{"formula": "BaAu₂Sn₂", "sg": "I4/mmm, #139", "xc": "r²SCAN", "resistivity–mean free path product along the worst axis [×10⁻¹⁶ Ω m²]": 16.9}